## A-type La$_{2}$O$_{3}$, zirconium incorporated on the lanthanum sublattice, in its lowest form at each charge
DD-r2SCAN results
remark: not checked against measurements
relaxation volume in charge state -1 with the Fermi level at the valence band maximum: -2.3 Å^3
V$_{rel}$ (q = -1, E$_{F}$ = CBM): -2.8 Å^3
dE_f/dε_∥ ((001) biaxial strain, tension positive, charge state -1, E$_{F}$ = E$_{VBM}$): -10 meV/%
strain sensitivity of the defect formation energy under [100] uniaxial tensile stress, signed minimum over orientations (q = -1, Fermi level at VBM): -61 meV/%
max. dE_f/dε over orientations (uniaxial stress ∥ [100], tensile ε > 0, q = -1, E$_{F}$ = E$_{VBM}$): 28 meV/%

## amorphous Si$_{3}$N$_{4}$ with surface densities of 4.3 NH$_{2}$ and 4.3 NH per nm², reaction N-H* + AlH3(NMe3) → N-AlH2(NMe3)* + H2 (AlH3(NMe3) = trihydrido(trimethylamine)aluminium), 1.16 nm² cell
HSE06-D3(BJ)//r2SCAN+rVV10 results
remark: r2SCAN+rVV10 missed its lab check on barriers; its edge-sharing tetrahedra may be unusually reactive; one patch of a glass that a learned potential made; the slab has a lower form
energy barrier with respect to the adsorbed state: 1.16 eV
apparent activation energy relative to the separated reactants: -0.05 eV

## regular In-O bond near the a-Al$_{2}$O$_{3}$/a-InGaZn$_{4}$O$_{7}$ interface, 2.0 Å into the amorphous InGaZn4O7 from interface 2, total charge 0, reaction: among the atoms of In-O + HF, a step that breaks In-O, Zn-F, Zn-O, Zn-O, O-H and Al-O and forms In-F, Zn-O, Zn-O, Zn-F, O-Al, Al-O and O-H
HSE results
remark: one path at one site in one model; not checked against measurements
energy of reaction (final minus initial state): -0.67 eV

## a free-standing (110) film of 5 cation layers cut from polar orthorhombic (Pmn21) HfO2, indexed on a 3.4 × 5.1 × 3.8 Å cell, with 2 × (O replaced by 2 F) on each face per 47 Å² cell
r2SCAN+rVV10 results
remark: not checked against measurements
surface excess stress parallel to the cell edge of length 7.23 Å (positive values indicate tension): 1.54 N/m
surface stress τ transverse to the 7.23 Å unit-cell edge (τ > 0 tensile): 2.08 N/m
shear surface stress abs(f$_{12}$) (axis 1 along the 7.23 Å lattice vector): 0.53 N/m

## chlorine-modified In$_{2}$O$_{3}$(111) (bixbyite, bare starting surface, 0.6 substitutions/nm², each replacing one O with 2 Cl), reaction O(surface) + Cl2(g) → 2 Cl(surface) + 1/2 O2(g), 1.78 nm² cell
RPBE//r2SCAN+rVV10 results
remark: not checked against measurements
average reaction energy from zero to this coverage: -1.67 eV

## gas-phase dissociative electron attachment e⁻ + EtCOMe → CH3CHC(O)CH3 + H⁻, parent molecule: 2-butanone
r2SCAN-D4//ωB97X-D3(BJ) results
remark: not checked against measurements
thermochemical onset at 0 K: 2.90 eV

## surface reaction MoF$_{6}$(a) → MoF$_{5}$(a) + F(a) on the Si termination of tetragonal MoSi$_{2}$(112) in the presence of 9.7 preadsorbed F atoms per nm², 1.24 nm² cell
harmonic transition-state theory on RPBE//rev-vdW-DF2 results
remark: the surface itself rearranges; the layer rearranges into a higher form than its reference, and a lower one may exist; an adsorbed state may be short-lived; the barrier may be too high, as the path starts above the reactants' lowest state; may include a further rebuilding of the surface; the reactant is unbound in this method, so this means little
log10(k$_{f}$/s⁻¹) at 200 °C: -0.6
log10(k$_{f}$/s⁻¹) at 300 °C: 1.6
log10(k$_{f}$/s⁻¹) at 400 °C: 3.1

## water attack on cluster-modeled SiGe (Ge(GeH$_{3}$)$_{2}$(OH)-SiH$_{3}$) with Ge-Si bond rupture in aqueous solution, 3 further explicit waters, in pure water, direct path with no adduct
ωB97M-V/C-PCM//B3LYP-D4 results
remark: this method missed its lab check
Gibbs free energy of association of the separated reactants into the reactant complex at 25 °C: 19.9 kJ mol⁻¹
ΔG‡ relative to separated reactants (Ge-O forming, Ge-Si breaking, H transfer, 25 °C): 174.5 kJ mol⁻¹
Gibbs free energy of the product complex relative to the separated reactants at 25 °C: 9.4 kJ mol⁻¹

## cubic Mo (Im-3m), Ru impurity on the (110) surface, unreconstructed, with the step along [1-11], on the vicinal (5 4 -1) surface with terraces 11.5 Å wide, one Ru per 8.1 Å of step, with Ru as an adatom on the terrace
r2SCAN+rVV10 on rescaled PBEsol geometries results
local magnetic moment on Ru: 0.0 μB

## melt-quenched amorphous InGaZnO$_{4}$ (quench rate 270 K/ps), O atom (bonded to 2 In and 1 Zn at 1.87 to 2.21 Å), defect-free, quenched sample 1
r2SCAN with semicore states results
remark: such values missed their lab check; a learned potential made the glass
¹⁷O NMR quadrupolar coupling parameter C_Q: 6.18 MHz

## amorphous WO$_{3}$ with an OH density of 4.1 nm⁻², as a model of native W oxide, reaction O-H* + MoOF4 → O-MoOF3* + HF, 1.46 nm² cell
HSE06-D3(BJ)//r2SCAN+rVV10 results
remark: not checked against measurements; one patch of a glass that a learned potential made
E(adsorbed products) − E(separated reactants): -0.58 eV
reaction energy from the separated reactants to the separated products: 0.26 eV
reaction energy between isolated reactants and isolated products, surface annealed: -0.19 eV
energy required to desorb the gaseous product: 0.84 eV

## OH-terminated amorphous SiO$_{2}$ (4.1 OH nm⁻²), band of the umbrella of CH3 bonded to C (mixed with the wag of CH2 bonded to C and N; 4 modes per cell) at the reacting site before the step O-H* + O-Hf(NEtMe)3* → (O)2Hf(NEtMe)2* + HNEtMe (earlier: Hf(NEtMe)4 binds at O-H and loses NEtMe as HNEtMe), 1.5 nm² cell
rev-vdW-DF2 results
remark: not checked against measurements; one small patch, and a learned potential made the glass
I$_{IR}$ per cell (E ⊥ surface): 12 km/mol

## zinc-blende GaP (F-43m), fluorine interstitial, charge -1, no free-carrier scattering, 1e20 defects/cm³, 300 K, relaxation-time approximation
HSE06 (partly with r2SCAN force constants) + T-matrix and Boltzmann transport results
remark: the same calculation in r2SCAN missed its lab check on dopants that give free carriers; the defect's scattering is probably a little low
50% accumulation frequency of the lattice thermal conductivity: 1.6 THz
phonon mean free path ℓ at which the normalised accumulated κ is 50%: 640 nm

## vacancy of Mo in free-standing monolayer MoS2 (2H) under 2% biaxial compression
dielectric-dependent range-separated hybrid r2SCAN results
remark: such values missed their lab check
(+/0) defect level above the top of the valence band: 0.59 eV
donor ionization energy (+/0): 2.42 eV
vacuum-aligned ε(+1/0): -5.98 eV
acceptor ionization energy (0/-): 1.63 eV
(0/-) defect level below the bottom of the conduction band: 1.38 eV
vacuum-aligned ε(0/-1): -4.95 eV

## amorphous TiO$_{2}$ with 4.1 OH nm⁻² after the reaction O-H* + MoCl$_{5}$ → O-MoCl$_{4}$* + HCl, reaction MoCl4* + H2 → MoHCl3* + HCl, 1.46 nm² cell, gas at 10 Pa
transition-state theory on optB88-vdW//r2SCAN+rVV10 results
remark: not checked against measurements; one patch of a glass that a learned potential made
Arrhenius activation energy referenced to the adsorbed state at 250 °C: 1.25 eV
log k (base 10, k in s⁻¹) for the surface reaction from the adsorbed state at 250 °C: -0.1
decadic logarithm of the reverse reaction rate constant, k in s⁻¹, at 250 °C: 12.6
Arrhenius-form activation energy for release of the gaseous product from the surface at 250 °C: 0.52 eV
log10 of the desorption rate constant of the gaseous product in s⁻¹ at 250 °C: 10.5
log10 of the reactive sticking coefficient at 250 °C: -15.3

## tetragonal (P42/nmc) ZrO$_{2}$ co-doped with 3.12 at.% Sc and 3.12 at.% V (cation basis), stress-free, one quasi-random Zr30ScVO64 cell
r²SCAN results
remark: not checked against measurements
average ion-clamped dielectric constant ε$_{∞}$: 5.11